## NbSi$_{2}$ (niobium disilicide) (space group P6$_{2}$22, hexagonal), B interstitial migration, direction of maximum diffusivity, lying in (001), in 1 bar B$_{2}$H$_{6}$ + 1 bar H$_{2}$, extrapolated from the dilute limit ignoring compound formation
RPBE + harmonic transition-state theory on rescaled r2SCAN geometries and vibrations results
remark: not checked against measurements
log10 permeability in atoms/(m·s) at 100 °C: -12.6
log10 permeability in atoms/(m·s) at 400 °C: 5.4

## gaseous AlMe2(iPr-amd), name: (N,N'-diisopropylacetamidinato)dimethylaluminium
ωB97M-V without VV10//ωB97X-D3(BJ) results
remark: not checked against measurements
α$_{iso}$ (static, electronic): 24.5 Å³

## bilayer of GaSe-type GaInS2 (S-In-Ga-S from the bottom) on ZrS2 in AbC CbbC stacking, sites labeled bottom to top, uppercase for anions and lowercase for cations, strained to the same lattice parameter
HSE06-D3(BJ) on r2SCAN+rVV10 geometries results
remark: not checked against measurements; sensitive to the layer spacing, which this method didn't relax
energy relative to AbC AccA stacking: 106.87 meV per unit cell

## clean AlN(10-10) surface, ordered monolayer of the carboxylic acid C7HF5O2 (R-COOH → RCOO* + H*, R = pentafluorophenyl, H* on a surface anion)
r2SCAN+rVV10 on rev-vdW-DF2 geometries results
remark: not checked against measurements; a small difference, which magnifies errors
differential reaction energy per molecule from 2.59 to 3.24 molecules/nm² (negative = favorable): -5.6 eV
differential reaction energy per molecule from 3.24 to 4.32 molecules/nm² (negative = favorable): -3.1 eV